We ran PBE+D3(BJ) on a neutral Ge-on-Si antisite (Ge$_{\mathrm{Si}}$) in Ge1 O4 Si1 (space group Cmmm) (24-atom simulation cell, with respect to the elemental phases) (remark: doubtful: it includes the strain energy of another functional's geometry) and found that its defect formation energy is 3.05 eV.
We ran revPBE on a neutral Al-on-Sb antisite (Al$_{\mathrm{Sb}}$) (site 2 of 2) in Al2 As1 Ga2 P1 Sb2 (space group Pm) (32-atom simulation cell, with respect to the elemental phases) (remark: doubtful: it includes the strain energy of another functional's geometry) and found that its defect formation energy is 1.73 eV.
When a neutral Ca vacancy (V$_{\mathrm{Ca}}$) in calcite calcium carbonate (40-atom simulation cell, with respect to the elemental phases) is calculated with DFT (LDA) (remark: doubtful: it includes the strain energy of another functional's geometry), the defect formation energy is 10.54 eV.
When neutral interstitial O (O$_{\mathrm{i}}$) in Mo1 N2 Ta1 (space group Pmm2) (32-atom simulation cell, with respect to the elemental phases) is calculated with DFT-PBE, the defect formation energy is 3.88 eV.
When a neutral Zn vacancy (V$_{\mathrm{Zn}}$) in α-PbO2-type zinc fluoride (fluorine-rich, 24 atoms/cell) is calculated with SevenNet-0+D3(BJ) (machine-learned potential), the defect formation energy is 0.64 eV.
When a neutral Pt vacancy (V$_{\mathrm{Pt}}$) in L12 YPt$_3$ (space group Pm$\bar{3}$m) (platinum-rich, 32 atoms/cell) is calculated with PET-OMat-S (machine-learned potential), the defect formation energy is 1.56 eV.
We ran SevenNet-0 (machine-learned potential) on a neutral Ge-on-Sn antisite (Ge$_{\mathrm{Sn}}$) in Ge1 O8 Si1 Sn2 (space group C2/m) (36-atom simulation cell, with respect to the elemental phases) and found that its defect formation energy is 0.07 eV.
We ran DFT-PBE on a neutral Si-on-P antisite (Si$_{\mathrm{P}}$) in Hf2 I1 P1 Si2 (space group P4mm) (24-atom simulation cell, with respect to the elemental phases) (remark: doubtful: it includes the strain energy of another functional's geometry) and found that its defect formation energy is 1.57 eV.
When a neutral Ga-on-Sb antisite (Ga$_{\mathrm{Sb}}$) (site 1 of 6) in Al1 Ga2 Sb3 (space group P3m1) (36-atom simulation cell, with respect to the elemental phases) is calculated with DFT-PBEsol, the defect formation energy is 1.07 eV.
We ran DFT (r2SCAN) on a neutral H vacancy (V$_{\mathrm{H}}$) (next to 6 H, 3 Hf and 1 Zr) in H4 Hf1 Zr1 (space group Imma) (24-atom simulation cell, with respect to the elemental phases) and found that its defect formation energy is 0.77 eV.
We ran PBE+D3(BJ) on a neutral Cu-on-Al antisite (Cu$_{\mathrm{Al}}$) in Al1 Cu1 (space group C2/m) (aluminum-rich, 36 atoms/cell) (remark: doubtful: it includes the strain energy of another functional's geometry) and found that its defect formation energy is 0.22 eV.
When a neutral Sb self-interstitial (Sb$_{\mathrm{i}}$) in Ga2 P1 Sb1 (space group R3m) (28-atom simulation cell, with respect to the elemental phases) is calculated with PET-OMat-S (machine-learned potential), the defect formation energy is 2.57 eV.